K$_{2}$HfSe$_{3}$ [C2/m] by r2SCAN+rVV10 -> volume 28 Å³/atom
orthorhombic SiS$_{2}$, $\mathrm{H_{i}}$ by r2SCAN+rVV10, against HSE06's band edges -> defect's deepest level, from the nearer band edge 1.63 eV, defect's donor level, below the conduction-band bottom 1.63 eV, defect's acceptor level, above the valence-band top 2.21 eV, formation energy of interstitial H⁺ at the valence-band top 0.10 eV
KNa3Al4S6 [C2/m], (001) surface by r2SCAN+rVV10 -> surface energy 0.6 J/m2
HgCdTeS [I2$_{1}$2$_{1}$2$_{1}$] by r2SCAN+rVV10 -> volume 30 Å³/atom
Ti$_{3}$Al$_{7}$ [Cmmm] by DFT-r2SCAN -> density 3.53 g/cm³, energy above competing phases 15 meV/atom, cohesive energy 4.36 eV/atom, states at Fermi level 0.40 per eV per atom
Th$_{2}$Al$_{3}$Si$_{4}$ [Cmce], (011) surface by DFT-r2SCAN -> surface energy 1.1 J/m2
ZrCoGa5 [P4/mmm] by r2SCAN+rVV10 -> volume 16 Å³/atom
Ni$_{2}$TiGe [Fm$\bar{3}$m] by DFT-r2SCAN -> magnetic moment 0.0 μB/atom
Cs$_{8}$Hg$_{7}$RhH$_{8}$F$_{48}$ [Cm] by DFT-r2SCAN -> density 4.91 g/cm³, energy above competing phases 9 meV/atom, cohesive energy 2.80 eV/atom, states at Fermi level 0.24 per eV per atom
WC-type TaC [P-6m2], (10-10) surface by DFT-r2SCAN -> surface energy 1.4 J/m2 [experimental value: TaC (phase not stated): mean surface energy = 1.29 J/m² (1373 K)]
Ca3MgTe4 [Cmmm] by DFT-r2SCAN -> magnetic moment 0.0 μB/atom
luberoite (Pt$_{5}$Se$_{4}$) by DFT-r2SCAN -> shear modulus 54 GPa, Young's modulus 144 GPa
La2Pt7Al12 [P-6] by DFT-r2SCAN -> bulk modulus 135 GPa
Tl$_{2}$BiTe$_{3}$ [Immm] by r2SCAN+rVV10 -> volume 33 Å³/atom
Mn2Ni5Ge [P4/mmm] by DFT-r2SCAN -> magnetic moment 1.3 μB/atom
SrAg$_{4}$In$_{8}$ [I4/mmm] by DFT-r2SCAN -> shear modulus 17 GPa, Young's modulus 48 GPa
CaTi$_{2}$O$_{5}$ [Pmmn] by DFT-HSE06 -> volume 13 Å³/atom
strontianite (SrCO3) [Pnma] by derived from HSE06, and from the study of self-trapping (r2SCAN+rVV10, with the carrier's self-interaction removed), with any spin-orbit correction -> calculated band gap, with any spin-orbit shift, less the depth of the self-trapped hole's level 4.63 eV
orthorhombic perovskite NaSbO$_{3}$ by G₀W₀@r2SCAN -> calculated band gap by G0W0 3.77 eV [experimental value: NaSbO3 (ilmenite, R-3): band gap = 3.6 eV]
Mg$_{6}$GaSn$_{2}$ [P$\bar{6}$2m], (10$\bar{1}$1) surface by DFT-r2SCAN -> surface energy 0.7 J/m2
Sc$_{31}$RhAg$_{32}$ [Im$\bar{3}$m] by DFT-r2SCAN -> shear modulus 25 GPa, Young's modulus 69 GPa
Sr$_{2}$AgO$_{3}$ [Immm] by DFT-r2SCAN -> bulk modulus 98 GPa
BaAg2SiSe4 [I-42m] by DFT-HSE06 -> volume 26 Å³/atom
AgAl$_{2}$ [I4/mcm], (112) surface by DFT-r2SCAN -> surface energy 0.7 J/m2
CaRuB [P4/nmm] by r2SCAN+rVV10 -> calculated band gap 0.0 eV
K$_{2}$Ni$_{12}$As$_{7}$ [P$\bar{6}$], (12$\bar{3}$1) surface, non-spin-polarized by DFT-PBEsol -> surface energy 0.9 J/m2
Cs$_{3}$HTe$_{2}$ [P2$_{1}$/c] by DFT-HSE06 -> calculated least direct gap 2.74 eV, calculated band gap with spin-orbit coupling 2.49 eV
NiRh3Cd2 [R-3m], (12-32) surface, no spin by DFT-r2SCAN -> work function 4.5 eV
Mg$_{2}$TeO$_{5}$ [C2/c] by DFT-HSE06 -> calculated least direct gap 4.69 eV, calculated band gap with spin-orbit coupling 4.54 eV, density 4.81 g/cm³, energy above competing phases 10 meV/atom
Y3ZrO6 [R-3] by DFT-r2SCAN -> density 5.21 g/cm³, energy above competing phases 88 meV/atom, cohesive energy 7.19 eV/atom
Nd2BC [C2/m] by vdW-DF3-opt2 (remark: 4f moments left out) -> magnetic moment 0.0 μB/atom
CrRhGe [P$\bar{6}$2m], $\mathrm{V_{Cr}}^{0}$ by DFT-r2SCAN -> change of the net moment by a vacancy -4.19 μB